Simulation summary

indium(II) sulfide, two-dimensional structure, bilayer, 180° twist, S on top of In / BLYP / calculated band gap: 1.40 eV
InBNSb in R3m / PBE / formation energy: 0.14 eV/atom
trigonal HfZrCN in P3m1, no. 156 / r2SCAN / volume: 12.3 Å³/atom
cubic cesium cadmium tribromide / PBEsol / electron effective mass: 0.14 m_e
orthorhombic TaWMo2As2P2 in Pmm2, no. 25, superlattice period 2 + 2 / SevenNet-l3i5 (machine-learned potential) / shear modulus (Hill average): 70.31 GPa / Young's modulus (Hill average): 185.1 GPa / Poisson's ratio (Hill average): 0.316 / longitudinal speed of sound in a polycrystal: 5.099 km/s / transverse speed of sound in a polycrystal: 2.643 km/s / elastic Debye temperature: 350.6 K
vacancy-ordered double perovskite cesium hexabromostannate(IV) / r2SCAN (remark: doubtful) / hole mass (harmonic mean over directions): 1.310 m_e
TiCo2Al in P4/mmm / PBE / volume: 12.4 Å³/atom
orthorhombic ordered Si0.5Sn0.25Ge0.25 in Pmm2, no. 25, superlattice period 1 + 1 / MACE-MPA-0 (machine-learned potential) / volume: 24.6 Å³/atom